First-principles data

Formula  Space group  Theory  GH [GPa]  Aggregate Young's modulus Y (VRH) [GPa]  Poisson's ratio (Hill)  Polycrystalline longitudinal sound velocity [km s⁻¹]  Transverse elastic wave velocity in the polycrystal [km s⁻¹]  Debye temperature derived from elastic moduli [K]
KRuHf2O6  #12  MACE-MPA-0 (machine-learned potential)  26.15  70.18  0.342  4.069  1.995  270.6